Formula, Symmetry, System, Functional, Remark, γ_surf [J/m²]
ZnPt₆Sc, P4/mmm, (112) face, r2SCAN meta-GGA, -, 1.79
Ca2CuSi3, P6/mmm, (20-21) surface, r2SCAN meta-GGA, -, 1.05
BiYBa₂O₆, R3̄, (011̄2) face, r2SCAN meta-GGA, -, 1.04
Ti₆O₂N, P3̄1m, (112̄2) face, r2SCAN meta-GGA, -, 2.23
BeGaAl2GeN5, C2221, (101) surface, r2SCAN meta-GGA, -, 2.31
AlLiGeO₄, P4₁22, (110) face, r2SCAN meta-GGA, -, 1.31
NaSn₆Ge₂₄TcTe₃₂, Cm, (010) face, r2SCAN+rVV10, perhaps lowered by a distortion, 0.47
KAuTe, P63/mmc, (11-23) surface, r2SCAN meta-GGA, -, 0.25
Sc6ThHf7N14, R-3, (2-1-13) surface, r2SCAN meta-GGA, -, 1.64
Cs2(N3)Br, I4/mmm, (102) surface, r2SCAN+rVV10, -, 0.28
SrLi₂GeTe₄, I4̄2m, (001) face, r2SCAN+rVV10, -, 0.50
SnTe₂, P3̄m1, (0001) face, rev-vdW-DF2, -, 0.28
Fe₂Cr, P3̄m1, (101̄0) face, r2SCAN meta-GGA, -, 3.01
TlSbO4, P21/c, (010) surface, r2SCAN meta-GGA, -, 1.07
Li7BiS2, I41md, (103) surface, r2SCAN+rVV10, -, 0.58
Cd₄Rb₃CsCl₁₂, Pm, (101̄) face, r2SCAN+rVV10, -, 0.31
ZrRu₂Ge, Fm3̄m, (331) face, r2SCAN+rVV10, -, 2.71
PbSrS₂, R3̄m, (101̄7) face, r2SCAN+rVV10, -, 0.51
GaBeLiAs₂, P4̄m2, (100) face, r2SCAN meta-GGA, -, 0.60
TaYCaSrO₆, P1̄, (100) face, r2SCAN meta-GGA, -, 1.28
Al₂Cu₂NbTa, Amm2, (100) face, r2SCAN meta-GGA, -, 2.17
Al₂Te₃, Cc, (101̄) face, r2SCAN+rVV10, -, 0.49
IrTiGe, F4̄3m, (331) face, r2SCAN meta-GGA, -, 1.69
AlLaSrGeO₆, P4/nmm, (100) face, r2SCAN meta-GGA, -, 1.48
MgZn2SnPN5, P21, (100) surface, r2SCAN+rVV10, may be polar, 1.83
kesterite ZnAg₂SiSe₄, -, (103) face, r2SCAN+rVV10, -, 0.56
Ga₂Fe₆N, Fm3̄m, (110) face, r2SCAN meta-GGA, -, 1.72
Al₇Y₂NaC₇, P3̄m1, (0001) face, r2SCAN meta-GGA, may be polar, 1.09
ReVSi₄, P2₁/m, (101) face, r2SCAN meta-GGA, -, 2.22
BiSiBO₅, P3₁, (21̄1̄1) face, r2SCAN meta-GGA, may be polar, 1.00
CeBaO₃, Pnma, (010) face, r2SCAN meta-GGA, -, 0.83
Cu2Hg2CdBe3Al2Te10, C2, (111) surface, r2SCAN+rVV10, -, 0.52